Calculations on In_Sn (site 1 of 2) in Ag3Cu3Sn2 in Pmm2 (25% In) with PBEsol yield a density of states within about 0.4 eV of the Fermi level of 0.276 states/eV per atom.
Calculations on a (100) slab of ε-Cu3Sn in Pmmn (8.5 Å film) with PBEsol yield a density of states within about 0.2 eV of the Fermi level of 0.314 states/eV per atom.